compound & symmetry & method & result \\
\hline
ScTlO2 & R-3m, no. 166 & r2SCAN, of the electrons alone, at long wavelengths & refr. index 2.810; birefringence magnitude 0.468 \\
Na2CS3 & C2/c, no. 15 & r2SCAN+rVV10 & average volume per atom 25 Å3/atom \\
rhombohedral MnNiLa2O6 & R-3, no. 148 & r2SCAN+U, averaged at 300 K & ⟨mh*⟩ 0.93 m0 \\
Mg3Hg2In & Pmma & DFT-r2SCAN & formation energy -0.2 eV atom⁻¹ \\
Cd2LiKAs2 & P-3m1, no. 164 & DFT-r2SCAN & volumetric mass density 4.81 g/cm^3; E_coh 2.23 eV atom⁻¹ \\
K2Ag2SnTe4 & Fmm2 & r2SCAN+rVV10, at 0 K, by one route & Ps 7.7 μC/cm² \\
RbNaSnF6 & Pbcn & r2SCAN+rVV10 & formation energy -3.0 eV atom⁻¹ \\
GaAg2S2Cl & Cmc21, no. 36 & r2SCAN+rVV10 & calculated smallest direct gap 1.28 eV \\
GaTeCl & Pnnm, no. 58 & HSE06+D3 & magnetic moment per atom 0.0 Bohr magnetons per atom \\
HfCsIO6 & P2/c, no. 13 & DFT-r2SCAN & ion-clamped dielectric constant 3.72 \\
SnIn2Ca & P4/mmm, no. 123 & DFT-PBEsol & average volume per atom 25 Å3/atom \\
MgTeCl6 & R3 & r2SCAN+rVV10 & formation energy -1.3 eV atom⁻¹ \\